Calculated properties

RuRhAl2 in P2/m, P2/m order by rSCAN (remark: doubtful: it includes the strain energy of another functional's geometry) => formation energy from the elements -0.96 eV per atom
TaNb₃As₂P₂ in Pmm2 by SevenNet-l3i5 (machine-learned potential) => formation energy from the elements -0.80 eV per atom
titanium iridium silicide (Ti₃IrSi₄) in Pm by DFT-PBE (remark: doubtful: it includes the strain energy of another functional's geometry) => formation energy from the elements -0.62 eV per atom
TiPtSi in Pnma by PBE+rVV10L (remark: doubtful: it includes the strain energy of another functional's geometry) => formation energy from the elements -1.02 eV per atom
strontium copper phosphide (SrCuP) in P6₃/mmc by vdW-DF2 => formation energy from the elements -0.94 eV per atom
Hf₃VC₂N₂ in P3m1 by PET-OMAD-S (machine-learned potential) => formation energy from the elements -0.80 eV per atom
tungsten rhenium sulfide (WReS₄) in P-3m1 by DFT-r2SCAN (remark: doubtful: it includes the strain energy of another functional's geometry) => formation energy from the elements -0.59 eV per atom
titanium molybdenum silicide (TiMo₂Si₆) in C222 by PET-OMat-S (machine-learned potential) => formation energy from the elements -0.50 eV per atom
barium strontium hafnium oxide (Ba₃SrHf₂O₈) in Amm2 by DFT-PBEsol => formation energy from the elements -3.29 eV per atom
yttrium scandium hafnium oxide (YScHf₂O₇) in C2 by optB88-vdW (remark: doubtful: it includes the strain energy of another functional's geometry) => formation energy from the elements -3.78 eV per atom
MnCuZnAl intermetallic in P4mm by DFT-PBEsol (remark: doubtful: it includes the strain energy of another functional's geometry) => formation energy from the elements -0.11 eV per atom
indium gallium aluminum arsenide (InGaAlAs₃) in P3m1 by SevenNet-l3i5 (machine-learned potential) => formation energy from the elements -0.34 eV per atom
Na2SeO4 in Fddd by SevenNet-l3i5 (machine-learned potential) => formation energy from the elements -1.36 eV per atom [measured: formation enthalpy = -1069 kJ/mol (298 K)]
AgAsO₃ in R3m by rSCAN => formation energy from the elements -0.58 eV per atom
silver sodium chloride (AgNaCl₂) in R-3m by PET-MAD-S 1.6 (machine-learned potential) => formation energy from the elements -1.38 eV per atom
Nb2CGe MAX phase in P63/mmc by MACE-MPA-0 (machine-learned potential) => formation energy from the elements -0.56 eV per atom
Na4Cl3Br in I4/mmm by PW91 (remark: doubtful: it includes the strain energy of another functional's geometry) => formation energy from the elements -1.83 eV per atom
Pb₃Si₂C₃ in P3m1 by DFT-PBE (remark: doubtful: it includes the strain energy of another functional's geometry) => formation energy from the elements 0.54 eV per atom
Al₆N₅As in Cm by DFT-PBEsol => formation energy from the elements -1.06 eV per atom
Sn₃Ge₃Si₂ in P3m1 by DFT-PBEsol (remark: doubtful: it includes the strain energy of another functional's geometry) => formation energy from the elements 0.10 eV per atom
BiAlO3 in R3m by PBE+D3(BJ) => formation energy from the elements -2.19 eV per atom
Ga2AlBN4 in Cm by DFT-PBE (remark: doubtful: it includes the strain energy of another functional's geometry) => formation energy from the elements -0.23 eV per atom
scandium gallium oxide (ScGaO₃) in R3c by DFT-PBEsol => formation energy from the elements -2.76 eV per atom
indium gallium aluminum sulfide (InGaAl₂S₆) in R3 by DFT-PBE => formation energy from the elements -0.77 eV per atom